DFT results

a-In-Zn-O (cation ratio In:Zn = 2:1), O atom (bonded to 3 In; 2.35 Å from the defect) at an O vacancy (charge +2; the missing O was bonded to 4 In; nearest metals In at 2.1 Å, In at 2.3 Å, In at 2.5 Å, In at 2.6 Å and In at 3.3 Å) | r2SCAN meta-GGA (remark: such values missed their lab check; a learned potential made the glass) | nuclear quadrupole coupling constant C_Q of ¹⁷O 4.90 MHz | ηQ 0.77
non-crystalline In–Ga–Zn oxide with [In]:[Ga]:[Zn] = 5:1:6, O atom (bonded to 1 In and 3 Zn; 3.17 Å from the defect) at interstitial H (charge -1; as H on metal; nearest metals Zn at 1.7 Å, Zn at 1.9 Å, In at 2.3 Å, Zn at 2.5 Å and Zn at 3.1 Å) | r2SCAN meta-GGA (remark: such values missed their lab check; a learned potential made the glass; usually not the lowest form at this charge; includes a lasting rearrangement of the glass) | nuclear quadrupole coupling constant C_Q of ¹⁷O -1.64 MHz | ηQ 0.57
non-crystalline In–Ga–Zn oxide with [In]:[Ga]:[Zn] = 3:2:1, O atom (bonded to 1 In and 2 Ga at 1.85 to 2.09 Å), defect-free, melt-quenched sample 8 | r2SCAN meta-GGA (remark: such values missed their lab check; a learned potential made the glass) | nuclear quadrupole coupling constant C_Q of ¹⁷O 4.78 MHz | ηQ 0.33
non-crystalline In–Ga–Zn oxide with [In]:[Ga]:[Zn] = 1:1:4, O atom (bonded to 1 Ga and 3 Zn; 3.22 Å from the defect) at interstitial H (charge -1; as a hydroxyl; nearest metals Zn at 2.3 Å, Zn at 2.5 Å, Zn at 2.5 Å, Zn at 2.6 Å and Ga at 2.9 Å) | LAK on r²SCAN geometries (remark: such values missed their lab check; a learned potential made the glass; it may ionize in a larger cell; metals trap two of the electrons, and in HSE06 such forms are almost never as stable as charge +1; includes a lasting rearrangement of the glass) | nuclear quadrupole coupling constant C_Q of ¹⁷O -1.69 MHz